Simulation summary

Mo self-diffusion along the Σ9 (114)[1-10] symmetric tilt grain boundary in bcc Mo | r²SCAN (remark: this method missed its lab check) | Q along [1-10] (formation + migration) 2.10 eV | Q along [22-1] (formation + migration) 2.39 eV | activation energy difference relative to bulk diffusion, along the easiest direction -2.32 eV
zinc diffusion along the Σ5 (310)[001] symmetric tilt grain boundary in fcc copper | r²SCAN (remark: this method missed its lab check; may depend on the cell's width) | Q along [1-30] (formation + migration) 1.08 eV | activation energy difference relative to bulk diffusion, along the easiest direction -1.10 eV | activation energy of the triple product sδD_gb minus that of bulk diffusion (easiest direction) -1.28 eV
Ru self-diffusion along the coincidence interface of Ru(0001) with N-terminated WC-type TaN(0001), surface cell ratio 16:13, misorientation 13.9°, ε1 = 2.2% and ε2 = 2.2% in TaN | GGA-PBEsol (remark: the same calculation in r2SCAN missed its lab check; an idealized interface) | Q along [2-1-10] (formation + migration) 2.78 eV | Q along [01-10] (formation + migration) 2.78 eV | activation energy difference relative to bulk diffusion, along the easiest direction -2.78 eV
Ge diffusion along the Σ9 (221)[1-10] symmetric tilt grain boundary in fcc Al | r²SCAN (remark: this method missed its lab check) | Q along [1-10] (formation + migration) 0.78 eV | Q along [11-4] (formation + migration) 0.94 eV | activation energy difference relative to bulk diffusion, along the easiest direction -0.59 eV | activation energy of the triple product sδD_gb minus that of bulk diffusion (easiest direction) -0.92 eV
Al self-diffusion along the coincidence interface of Al(111) with Ti-terminated TiN(111), surface cell ratio 13:12, misorientation 16.1°, ε1 = -1.7% and ε2 = -1.7% in TiN | GGA-PBEsol (remark: the same calculation in r2SCAN missed its lab check; an idealized interface) | Q along [-101] (formation + migration) 1.08 eV | Q along [1-21] (formation + migration) 1.08 eV | activation energy difference relative to bulk diffusion, along the easiest direction -0.31 eV
Ti grain-boundary diffusion in the (10-11)[1-210] symmetric tilt GB of HCP Ru | RPBE (remark: the same calculation in r2SCAN missed its lab check) | Q along [1-210] (formation + migration) 3.50 eV | Q along [10-1-2] (formation + migration) 4.15 eV | activation energy difference relative to bulk diffusion, along the easiest direction -1.23 eV | activation energy of the triple product sδD_gb minus that of bulk diffusion (easiest direction) -1.48 eV
O diffusion along the Σ9 (114)[1-10] symmetric tilt grain boundary in fcc Rh | r²SCAN (remark: this method missed its lab check) | Q along [1-10] (formation + migration) 1.03 eV | Q along [22-1] (formation + migration) 1.88 eV | activation energy difference relative to bulk diffusion, along the easiest direction -0.49 eV | activation energy of the triple product sδD_gb minus that of bulk diffusion (easiest direction) -1.73 eV
volume diffusion of Ga in fcc Au | r²SCAN (remark: this method missed its lab check) | activation energy of diffusion, E_a, with any defect formation energy included 0.63 eV